{"formula": "Sc3ZrN3", "sg": "I-43m", "case": "interstitial S", "xc": "r²SCAN", "remark": "with one N atom pushed out of its site, with the framework broken", "single-atom sulfur binding energy in the host [eV]": 2.90}
{"formula": "Cu3Au-type MnNi₃", "case": "Sᵢ", "xc": "r²SCAN", "single-atom sulfur binding energy in the host [eV]": -0.96, "ΔV_rel(S_i) [Å^3]": 17.7, "net cell magnetic moment change ΔM for one added S atom [Bohr magnetons]": 0.38}